Compound, Symmetry, Method, Bulk elastic modulus [GPa]
tetragonal Hf₃Tc₄W₂Zn, P4/mmm, DFT (r2SCAN), 214